HSE06 on r2SCAN geometries gives an O atom (of a hydroxyl; neighbours In at 2.09 Å (which has 5 O), In at 2.28 Å (6 O); H at 0.977 Å; 0.98 Å from the defect) at interstitial H (charge +1; as a hydroxyl; nearest metals In at 2.4 Å, In at 2.6 Å, Ga at 2.7 Å, In at 3.1 Å and In at 3.3 Å) in amorphous In-Ga-Zn oxide (In:Ga:Zn = 2:2:1) (remark: such values missed their lab check; a learned potential made the glass; includes a lasting rearrangement of the glass; the sign means little, as η is near 1) an electric quadrupole coupling constant C_Q of the O-17 nucleus of 5.82 MHz and a η_Q of 0.79.

DFT (PBEsol) predicts that randomly located oxygen interstitial defects (O_i) in Ti (P6₃/mmc) (3.1 per 100 lattice sites) has a r.m.s. atomic displacement √⟨u²⟩ relative to the lattice sites of 0.02 Å, a largest principal strain against the perfect crystal at equal volume (in any cell, uncertain by up to 2 points) of 0.2 % and an average number of titanium atoms coordinating an interstitial of 6.